At the optB88-vdW level, Li3NbS4 [P-43m] (+2.25% biaxial strain in the (001) plane) shows a lowest optical phonon at the zone centre (negative if imaginary) of 97.61 cm⁻¹.